Task: estimate the HSE06 result for a vacant O site with NH introduced, near the interface of amorphous SiO2 on amorphous InGaZnO4 (in the amorphous InGaZnO4, 2.2 Å away from interface 1) (remark: one site in one model; not checked against measurements).
Answer: NH binding energy (positive = bound) vs. the free radical, charge state +1 before and after 3.52 eV, NH binding energy (positive = bound) vs. the free radical, charge state 0 before and after 4.67 eV and energy needed to detach the bound NH as a free radical when the Fermi level lies at the conduction band minimum (CBM) of amorphous InGaZnO4 4.67 eV